RPBE//rev-vdW-DF2 gives CH₂CO on Ir(100) (remark: the same calculation in rev-vdW-DF2 missed its lab check) an E_ads (negative if bound) of -1.35 eV and a formation energy referenced to gas-phase CH₄, H₂O and H₂ of 2.60 eV.

ωB97X-D3(BJ) gives the encounter complex for gas-phase conversion of W(CH₃)F₅ and Al(CH₃)₃ into W(CH₃)₂F₄ and Al(CH₃)₂F by ligand exchange (2S+1 = 1) a length of the W–F bond that is cleaved in the reaction of 1.93 Å, a MBO(W–F) for the bond broken during the reaction of 0.74, a length of the Al–C bond that is cleaved in the reaction of 1.97 Å, a MBO(Al–C) for the bond broken during the reaction of 1.03, a W–C separation for the bond created by the reaction of 4.00 Å and a W–C Mayer BO (bond made in the reaction) of 0.02.

RPBE//rev-vdW-DF2 predicts that the reaction Ru(CH2CHCHCH2)(PhEt)* → Ru(PhEt)* + CH2CHCHCH2* on Ru(10-15) precovered with 1.2 PhEt per nm² (1.69 nm² cell, PhEt: ethylbenzene) (remark: the barrier may be too high, as the path starts above the reactants' lowest state; the saddle has no imaginary mode on a rigid slab) has a transition-state energy relative to the gas-phase reactant of -1.21 eV.

LAK on r2SCAN geometries predicts that 4H-SiC (P63mc) at a substitutional Mg doping level of 7.6×10²⁰/cm³ (1.56% of Si lattice sites) (ordered neutral k-site dopants, 4 C neighbors, undoped-host lattice (r2SCAN), site sym. 3m, w/o SOC) (remark: not checked against measurements; another form is close in energy, and other methods may prefer it) has a ratio of doped to undoped valence-band velocity, folding-corrected, at the level for one hole per dopant of 0.87, a spectral weight kept by the valence band after unfolding, at the nominal E_F for one hole per dopant of 70 %, a Mg contribution to the valence band at the one-hole-per-dopant level of 1.0 % and a valence-band character on the replaced host atom in the undoped crystal at the one-hole-per-dopant Fermi level of 0.4 %.

RPBE at r2SCAN's lattice predicts that Al on La's site in hexagonal La2O3 (P-3m1) (charge -1, Cs but nearly C3v symmetry, local vibrational mode: the 3rd highest of 4, mostly of atoms other than the defect's Al) (remark: its lab check passed, but had no case like this) has a harmonic frequency ω of 644 cm⁻¹.

HSE06 ΔSCF on r2SCAN+rVV10 geometries predicts that a surface O atom (bonded to 3 Hf, and to Al of the adsorbate; 3.1 Å below the adsorbate-free surface's top heavy atom) beside intact adsorbed AlMe3 on F-terminated amorphous HfO₂ (6.7 F nm⁻²) (0.84 nm⁻² coverage) (remark: its lab check passed, but had no case like this; one small patch, and a learned potential made the glass; the surface is metastable, as it has a lower form) has an E_B(O 1s) (adsorbate-free surface E_vac = 0, calibrated to one experimental line) of 536.56 eV and an O 1s core-level shift with respect to the substrate line of 0.93 eV.

DFT (LDA) gives Ba- and Nb-codoped o-ZrO₂ (Pca2₁), Ba at 6.25% and Nb at 12.5% of the cation sublattice (zero stress, single Zr₂₆Nb₄Ba₂O₆₄ SQS, single domain, axis 1 ∥ long axis, axis 3 ∥ P (fluorite reference)) (remark: not checked against measurements) a stress-form piezoelectric constant (e33) of -1.62 C m⁻², a stress-form piezoelectric constant (e31) of -1.68 C m⁻², a stress-form piezoelectric constant (e32) of -2.20 C m⁻², a stress-form piezoelectric constant (e15) of -0.23 C m⁻² and a stress-form piezoelectric constant (e24) of 0.70 C m⁻².

hybrid DFT (HSE06) predicts that missing O atom with H added, near the boundary of amorphous ZrO₂ on amorphous Al₂O₃ (z = 0.6 Å into amorphous ZrO₂, with z = 0 at interface 1) (remark: one site in one model; a lower structure may be missing; the passivant doesn't stay bonded at the defect; a nearby site is lower; a lower state of another sort isn't counted; includes a wider rearrangement of the stack; its depth differs with its charge; not checked against measurements) has a reaction energy for defect passivation using H₂ molecules as source or sink of atoms, Fermi level at the middle of the amorphous ZrO₂ band gap (exothermic negative) of -0.37 eV.

binary-encounter-Bethe (BEB) theory on G0W0 levels//ωB97X-D3(BJ) predicts that gaseous Bi(OMe) (name: methoxobismuth) (remark: not checked against measurements) has a ⟨σ_ion v⟩ for Maxwellian electrons at kT_e = 2 eV of 7.6e-16 m³/s, a ⟨σ_ion v⟩ for Maxwellian electrons at kT_e = 3 eV of 4.3e-15 m³/s, a ⟨σ_ion v⟩ for Maxwellian electrons at kT_e = 5 eV of 2.1e-14 m³/s and a ⟨σ_ion v⟩ for Maxwellian electrons at kT_e = 10 eV of 8.6e-14 m³/s.

DFT (r2SCAN) predicts that Mg on Al's site next to N on O's site in theta-Al2O3 (C2/m) (charge +1, at a 3-fold site of O, C1 symmetry, local vibrational mode: the only one, mainly a stretch of O-N) (remark: its lab check passed, but had no case like this) has an isotopic shift in harmonic frequency on replacing the defect's ¹⁴N with ¹⁵N of -18.6 cm⁻¹ and a harmonic isotopic shift on replacing ¹⁶O with ¹⁸O at a site 1.40 Å from the defect's N of -23.4 cm⁻¹.

DD-PBE0 on HSE06 geometries predicts that a defect pair of a N monovacancy and Zn incorporated on the Ga sublattice in hexagonal gallium mononitride (charge +1, spin 1/2, about Cs symmetry, nucleus: Ga with 4 N at 1.93 to 1.98 Å, 3.07 Å from the atom with the most spin, mean of 2 alike) (remark: this charge is never the stable one) has a nuclear quadrupole coupling constant (NQCC) of gallium-69 of 10.0 MHz and a spin density integrated over the atom's Voronoi cell of 0.004 electrons.

HSE06 on r2SCAN geometries predicts that a Ga atom (bonded to 5 O; 3.71 Å from the defect) at interstitial H (charge -1; as H on metal; nearest metals In at 1.8 Å, In at 1.9 Å, In at 2.9 Å, In at 3.0 Å and Ga at 3.7 Å) in indium gallium oxide (amorphous, 2 In per 1 Ga) (remark: such values missed their lab check; a learned potential made the glass; usually not the lowest form at this charge) has a ⁷¹Ga quadrupole coupling constant (C_Q) of 24.4 MHz.

PBE0-D3(BJ)//ωB97X-D3(BJ) gives the gas-phase protolysis Ni(CH2CHCH2)2 + CH3C(O)OH → Ni(CH2CHCH2)(CH3C(O)O) + CH3CHCH2 (remark: the same calculation in ωB97M-V missed its lab check on transition metals' reaction enthalpies) a Δ_rH(298 K) of -34.0 kJ/mol.

ωB97X-D3(BJ) gives the reactant complex of the gas-phase ligand exchange AlH(CH3)2 + Si(CH3)3(N(CH3)2) → Al(N(CH3)2)(CH3)2 + SiH(CH3)3 (2S+1 = 1) a length of the Al–H bond that is cleaved in the reaction of 1.61 Å, a MBO(Al–H) for the bond broken during the reaction of 0.92, a length of the Si–N bond that is cleaved in the reaction of 1.82 Å, a MBO(Si–N) for the bond broken during the reaction of 0.84, an Al–N separation for the bond created by the reaction of 2.07 Å and an Al–N Mayer BO (bond made in the reaction) of 0.45.

PBE0-D3(BJ)//ωB97X-D3(BJ) gives the product complex in the VCl₃ + CH₃Cl abstraction channel of the gas-phase VCl₄ + CH₃ reaction (triplet state) (remark: not checked against measurements) a relative enthalpy at 298 K (vs. separated reactants) of -150.2 kJ/mol.

PBE0-D3(BJ) on r2SCAN+rVV10 geometries predicts that the reaction Si-Si + NH3 → Si-NH2 + H-Si of one molecule with one Si-Si bond in glassy SiO_x at x = 1.75 (Si₄₀O₇₀ structural model) (single reaction site chosen for low E_TS, 2.37 Å bond, first shell of attacked Si: 3 O and 1 Si, of leaving Si: 3 O and 1 Si, θ at the leaving atom = 107°, 110° and 112° relative to the bond) (remark: barely checked against measurements; the glass is a bond-switching model; probably about 0.2 eV too low, to judge by coupled cluster on molecules) has a barrier height ΔE‡ relative to the infinitely separated molecule and glass of 1.41 eV and a barrier to reaction from the molecule's energetically most favourable state beside the bond of 2.06 eV.

DFT-PBEsol predicts that Cu-for-Al substitution at the coincidence-site-lattice interface of RhAl(110) with O-terminated α-quartz SiO₂(0001) (interfacial solute density of one atom per 1.25 nm², 10:6 surface cells in coincidence at 0°, SiO₂ side strained by 0.9% and -1.1%) (remark: the same calculation in r2SCAN missed its lab check; an idealized interface, with no sites tried inside the SiO2; the partner has distorted; the conductor would break within itself first; the fracture surfaces are metastable; the bare oxygen-rich face may have a lower form) has a ΔW_sep per solute atom (Rice-Wang), solute on the RhAl fracture surface, negative for embrittlement of -1.09 eV.

PBEsol with a finer k-mesh on r2SCAN+rVV10 geometries predicts that an orthorhombic (Pca2_1) Hf₀.₅Zr₀.₅O₂(001) ferroelectric capacitor with Ti-terminated TiN(111) electrodes at zero bias (thickness 8 cation planes, ordered alloy, rock-salt TiN strained to the film's in-plane lattice, abrupt single-domain, P relative to the cubic fluorite reference, Al in place of the metal of the top interface's first electrode plane, P oriented toward the top interface) (remark: the same calculation in HSE06 missed its lab check; electrons in the film probably pin an interface's barrier; the film became distorted at an interface) has a φ_Bn at the interface where P points from the electrode into the film of 0.80 eV, an electron Schottky barrier height with polarization pointing toward the interface of 0.23 eV, a hole SBH at the interface on the tail side of the polarization vector of 3.24 eV and a hole barrier Φ_h at the interface with positive bound polarization charge of 3.80 eV.

ωB97M-V/SMD//B3LYP-D4 gives aqueous Si-O scission with F⁻ as the etching species (SiF₃-OSiH₃ cluster for SiO₂) (associative attack at 1 molar etchant, with 4 more water molecules included explicitly) (remark: this method missed its lab check; no saddle was found, so a constrained structure stands in for it) a Gibbs free energy of the first transition state (Si-F bond formation) relative to the separated reactants at 25 °C of 24.0 kJ/mol.

PBEsol on HSE06 geometries predicts that a defect pair of Zn incorporated on the In sublattice and N incorporated on the O sublattice in bixbyite diindium trioxide (charge +1, spin 1/2, on the In site with 6 O at a mean 2.19 Å, about C1 symmetry, nucleus: O with 4 In at 2.14 to 2.24 Å, 2.73 Å from the atom with the most spin) has an isotropic hyperfine interaction with the oxygen-17 nucleus of -15.3 MHz, an A_dip(¹⁷O) (A∥ = A_iso + 2A_dip) of -6.83 MHz, a ¹⁷O NQCC of 1.69 MHz and a spin density integrated over the atom's Voronoi cell of 0.041 electrons.

r2SCAN ΔSCF on r2SCAN+rVV10 geometries gives a surface Zr atom (bonded to 6 O, and to N of the adsorbate; 0.9 Å below the adsorbate-free surface's top heavy atom; one of 2 alike) beside intact adsorbed SiH(NMe2)3 on bare monoclinic ZrO2(-111) (coverage 0.75 per nm²) (remark: its lab check passed, but had no case like this; its calibration, in a metal, may not carry over; less sure, as electrons probably drifted into a level that the hole pulls down; less sure for a transition metal in a compound) an E_B(Zr 3d5/2) (adsorbate-free surface E_vac = 0, calibrated to one experimental line) of 186.47 eV.

DFT-PBEsol gives Au self-diffusion along the Σ5 (001) twist grain boundary in fcc Au (remark: the same calculation in r2SCAN missed its lab check) a sum of migration energy along [310] and any defect formation energy of 0.59 eV and a sum of migration energy along [1̄30] and any defect formation energy of 0.55 eV.

transition-state theory on HSE06-D3(BJ)//r2SCAN+rVV10 with a CCSD(T) cluster correction predicts that the etch step (*N)3SiF + HF(g) + NH3(g) → (*N)2SiF2 + *NH + NH3(g) (HF breaking the Si-N back bond, with NH3 as the proton's relay) on β-Si3N4(10-10) with 4.5 NH2 and 4.5 NH per nm² (1.32 nm² cell) (remark: r2SCAN+rVV10 missed its lab check on barriers) has a log10(k/s⁻¹) for barrier crossing from the adsorbed state at 25 °C of -10.3, a log10(k/s⁻¹) for barrier crossing from the adsorbed state at 250 °C of -0.8 and a log10(k/s⁻¹) for barrier crossing from the adsorbed state at 600 °C of 4.3.

r2SCAN+rVV10 predicts that 6-layer WSe₂ with AbA BcB CaC AbA BcB AbA stacking (stacking sequence read from the bottom up, capital letters denote anions) (remark: not checked against measurements) has a proportion of the valence-band-edge state localised in layer 6 from the bottom of 10 %, an E_CBM(0.56 Γ→K) − E_vac (top side) of -3.879 eV, a CBM weight on layer 1 from the bottom of 23 %, a CBM weight on layer 2 from the bottom of 38 %, a CBM weight on layer 3 from the bottom of 26 % and a CBM weight on layer 4 from the bottom of 10 %.

DFT (r2SCAN) predicts that interstitial-type O defect near the interface of a monoclinic HfO₂(001) layer on non-crystalline SiO₂ (5.4 Å from interface 2 in a-SiO₂, bonded to 2 Si for q = 0 and to 2 Si for q = -2) (remark: one site in one model; a metastable level in HSE06; the defect moves or rebonds away from this site; not converged with the cell's size; the same calculation in HSE06 missed its lab check) has a -1/-2 transition energy with respect to the valence-band top of monoclinic HfO₂ of 1.08 eV.

PBEsol on r2SCAN geometries predicts that interstitially incorporated Mo in amorphous Ta₃N₅ (q = +3, midgap Fermi level, mean over the most stable site in each supercell) (remark: not checked against measurements; a learned potential made the glass; charge or spin leaves the guest in some cells) has an incorporation energy with respect to bulk Mo of -2.13 eV and an insertion energy relative to an isolated Mo atom of -9.25 eV.

ωB97M-V/SMD//B3LYP-D4 predicts that the intermediate in the aqueous cleavage of the B-O bond of B(OH)2-OSi(OH)3 (a cluster model of borosilicate glass) by HF2⁻ (4 further explicit waters, etchant at 1 mol/L, associative path; at this point: adduct) has a Wiberg bond index of the B–O bond to the leaving group of 0.76, a charge of the central B in Knizia's intrinsic atomic orbital scheme of 0.93 e, a q_IAO(leaving O) of -0.91 e and a B-F WBO (newly formed bond) of 0.68.

DLPNO-CCSD(T)/CBS//B3LYP-D4 plus ωB97M-V/SMD solvation gives aqueous-phase scission of the aluminum–phosphorus bond in AlCl₂(H₂O)-PH₂ (a molecular model for AlP) by the OH⁻ ion (3 additional explicit water molecules, 1 M etchant, hydrolysis) (remark: this method missed its lab check; the change with temperature is unreliable; a lower path may exist; the metal has fewer neighbors than in many solids, so may react far more easily than its film; the metal may hold too few waters; ωB97M-V's barriers on metals are below measured ones) a log10 of the per-bond transition state theory rate in s⁻¹ at 80 °C in 1 M etchant of 5.1.

DFT (r2SCAN) predicts that the (111) surface of Ga2O3 (C2/m) (β-gallia-type structure, axes b < c < a, β = 104°, 17.9 Å slab, relaxed in the 1×1 cell, cut between atomic planes 1.16 Å apart, with O outermost on both sides, on one of the slab's two faces, for the Ga atom 0.88 Å below the outermost atom) (remark: a lower structure may be missing) has an outward displacement from the ideal bulk position of -0.34 Å, a displacement parallel to the surface from the ideal bulk site of 0.98 Å, a q_Bader of 1.89 e and a nearest Ga–O separation of 1.782 Å.

LAK on r2SCAN geometries predicts that an O atom (bonded to 1 In and 2 Ga; 2.72 Å from the defect) at interstitial H (charge -1; as H on metal; nearest metals In at 1.8 Å, Ga at 2.5 Å, Ga at 2.7 Å, Ga at 2.9 Å and Ga at 3.0 Å) in indium gallium oxide (amorphous, 1 In per 5 Ga) (remark: such values missed their lab check; a learned potential made the glass; usually not the lowest form at this charge; the sign means little, as η is near 1) has a ¹⁷O QCC (C_Q) of 4.56 MHz.

binary-encounter-Bethe (BEB) theory on G0W0 levels//ωB97X-D3(BJ) gives gaseous SiH(OMe) (name: hydrido(methoxo)silicon) (remark: this method missed its lab check) a peak total electron-impact ionisation cross-section of 8.67 Å².

harmonic transition-state theory on rev-vdW-DF2 gives the reaction Rh(MeCp)* + H* → Rh* + MeCpH* on Rh(100) (MeCpH: 1-methylcyclopentadiene) (remark: this method missed its lab check on barriers; the saddle is only one stage's, and another may be higher; the barrier may be far too high, as the path may not begin at the reactant's lowest pose; DFT didn't follow the whole path) a log10(k_rev/s⁻¹) at 300 °C, per site at unit coverages of 6.5.